| Compound | Symmetry | Case | Functional | Remark | Result |
|---|---|---|---|---|---|
| amorphous SiO2 surface bearing 4.1 OH groups per nm² | - | reaction Ru(chd)(CO)3 → Ru(chd)(CO)2* + CO (Ru(chd)(CO)3 = tricarbonyl(1,3-cyclohexadiene)ruthenium), 1.45 nm² cell, gas at 10 Pa | transition-state theory on r2SCAN+rVV10 | this method missed its lab check on sticking probabilities; a lower path may exist; one patch of a glass that a learned potential made; the slab has a lower form; with estimated vibrations | log10 of the site-normalized net reaction rate in s⁻¹ at 150 °C, with competing channels neglected -11.5; log10 of the site-normalized net reaction rate in s⁻¹ at 250 °C, with competing channels neglected -9.3; log10 of the site-normalized net reaction rate in s⁻¹ at 350 °C, with competing channels neglected -7.9; log10 of the site-normalized net reaction rate in s⁻¹ at 450 °C, with competing channels neglected -6.8 |
| an isolated pair of neutral Li and Na atoms | - | lowest electronic state found, relative to the separate atoms | scalar-relativistic MP2 | not checked against measurements | interaction energy at a separation of 0.25 Å 533.6 eV; interaction energy at a separation of 0.3 Å 368.0 eV; interaction energy at a separation of 0.35 Å 270.1 eV; interaction energy at a separation of 0.4 Å 208.9 eV; interaction energy at a separation of 0.45 Å 165.6 eV; interaction energy at a separation of 0.5 Å 130.5 eV |
| OH⁻-induced cleavage in water of the Ge–Si bond in a Ge(OSiH3)3-SiH3 cluster representing SiGe below its native oxide layer | - | 3 further explicit waters, etchant at 1 mol/L, associative path | LC-ωPBE-D3(BJ)/SMD//B3LYP-D4 | this method missed its lab check | Gibbs free energy of association of the separated reactants into the reactant complex at 25 °C 41.6 kJ mol⁻¹; Gibbs energy change from the separated reactants to the first intermediate (adduct) at 25 °C -3.1 kJ mol⁻¹; free energy of the second transition state (Ge–Si bond breaking) relative to the isolated reactants at 25 °C 106.9 kJ mol⁻¹; relative Gibbs energy ΔG of INT2 (bond cleaved, incoming group bound to the central atom, 25 °C, separated reactants as zero) 102.9 kJ mol⁻¹; Gibbs free energy of TS3 (H transfer) relative to the separated reactants at 25 °C 101.5 kJ mol⁻¹; G(product complex) − G(separated reactants) at 25 °C -39.1 kJ mol⁻¹ |
| low-density amorphous structure of InGaZnO4 at 5.24 grams per cubic centimetre | - | O atom (bonded to 2 In and 2 Ga; to 2 In and 1 Ga without the defect; 2.94 Å from the defect) at an O vacancy holding one H (charge -1; as H on metal; the missing O was bonded to 1 In, 1 Ga and 1 Zn; nearest metals Ga at 1.7 Å, Zn at 1.9 Å, Zn at 2.9 Å, In at 3.2 Å and In at 3.6 Å) | HSE06 on r2SCAN geometries | such values missed their lab check; a learned potential made the glass; it may ionize in a larger cell; metals trap two of the electrons, and in HSE06 such forms are almost never as stable as charge +1 | ¹⁷O quadrupolar coupling constant C_Q 2.19 MHz |
| gas-phase dissociative ionization e⁻ + InMe2(PH3) → InMe(PH3) + CH3⁺ + 2 e⁻ | - | - | r2SCAN-D4//ωB97X-D3(BJ) | not checked against measurements | thermodynamic threshold (T = 0 K) 11.33 eV |
| bare monoclinic HfO2(-111) | - | N atom (bonded to 2 C and Hf, and to Hf of the surface; N-C 1.46 to 1.48 Å, N-Hf 2.34 Å, N-surface Hf 2.38 Å) of intact adsorbed HfCp(NMe2)3, coverage 0.76 per nm² | HSE06 ΔSCF on r2SCAN+rVV10 geometries | not checked against measurements | N 1s core-level shift relative to N bonded to 2 C and one Hf in gas-phase CpHf(NMe2)3 0.63 eV |
| C | No. 227 | recoiling C atom, bonded to 4 C, 184-atom cell at 0 K, kicked about 3° off [-1-1-1], 69° from pointing at a bonded neighbour, on a line that passes 0.2 Å from the C atom 4.6 Å ahead, one trajectory after a recoil of 32.6 eV | r2SCAN molecular dynamics | - | time at which the potential energy reaches its maximum 25.3 fs; PKA displacement at the potential energy maximum 2.68 angstrom; C–C distance of closest approach in the simulation cell 1.23 angstrom |
| HfCp(NMe2)3 adsorbed on bare Mo(110) | - | coverage 0.89 per nm², intact | vdW-DF2 | - | min. d(N–Mo), adsorbate N to surface Mo 2.38 angstrom |